Simulation summary

Within HSE, CsRbAuP (space group P21/m) is found to have a calculated Eg^dir of 1.40 eV, a bandgap calculated with spin–orbit coupling (SOC) of 1.26 eV and a calculated direct gap Eg,dir with spin-orbit coupling included of 1.33 eV. Within r²SCAN, V4NiGeC2 (space group P-6m2) is found to have an elastic constant C11 of 356 GPa, an elastic constant C12 of 125 GPa, an elastic constant C13 of 155 GPa, an elastic constant C33 of 343 GPa and an elastic constant C44 of 94.6 GPa. Within r²SCAN, BaAu2Ge2 (space group I4/mmm) is found to have a Ba 5d PDOS at EF (states/eV/Ba atom) of 0.40, an Au 5d PDOS at EF (states/eV/Au atom) of 0.11, a Ge 4s PDOS at EF (states/eV/Ge atom) of 0.045 and a Ge 4p PDOS at EF (states/eV/Ge atom) of 0.42. Within r²SCAN, PbGaF5 (space group C2/c) is found to have an effective mass of holes in a direction inclined at 5° to [101] of 3.0 m0, a hole effective mass along b of 5.4 m0 and an effective mass of holes in a direction inclined at 11° to [10−1] of 5.6 m0. Within r²SCAN+rVV10, C15H13ClN2O3 (space group P-1) is found to have a volume of 9.6 Å^3/atom. Nd3MnGaS7 (space group P63) was studied in r²SCAN, where its m*_DOS (electrons) equals 3.7 m0, its effective density of states at the conduction band edge at 300 K equals 1.8e+20 cm⁻³, its separation between the lowest conduction band and the next one of the same spin equals 0.01 eV, its hole effective mass mp* equals 2.4 m0, its m*_DOS,h equals 4.0 m0 and its VB effective density of states at 300 K equals 2e+20 cm⁻³. Sr2Pt4GaSb3 (space group P-4m2) was studied in r²SCAN, where its imaginary dielectric function ε2 (interband only) at 0.5 eV equals 46, its imaginary dielectric function ε2 (interband only) at 0.75 eV equals 34, its imaginary dielectric function ε2 (interband only) at 1 eV equals 27, its imaginary dielectric function ε2 (interband only) at 1.25 eV equals 17, its imaginary dielectric function ε2 (interband only) at 1.5 eV equals 15 and its imaginary dielectric function ε2 (interband only) at 2 eV equals 11. Within r²SCAN, SrMg3Pd2 (space group P6/mmm) is found to have a ⟨V_Bader⟩(Sr) of 21.8 Å³, a ⟨V_Bader⟩(Mg) of 9.7 Å³ and a ⟨V_Bader⟩(Pd) of 40.5 Å³. RaRhF5 (space group Immm) was studied in r²SCAN, where its ΔHf equals -2.77 eV atom⁻¹. Cs4PoS (space group P4/mmm) was studied in HSE, where its calculated E_gap equals 2.32 eV. Within r²SCAN+rVV10, CaInGaBi (space group Pmmm) is found to have a L* of 88, a CIELAB a* (+ red, − green) of 0.00, a b* of 3 and a CIELAB chroma C* of 3. Within r²SCAN, Mg4In3 (space group I4/mmm) is found to have an imaginary dielectric function ε2 (interband only) at 0.5 eV of 116, an imaginary dielectric function ε2 (interband only) at 0.75 eV of 67, an imaginary dielectric function ε2 (interband only) at 1 eV of 51, an imaginary dielectric function ε2 (interband only) at 1.25 eV of 62, an imaginary dielectric function ε2 (interband only) at 1.5 eV of 40 and an imaginary dielectric function ε2 (interband only) at 2 eV of 18.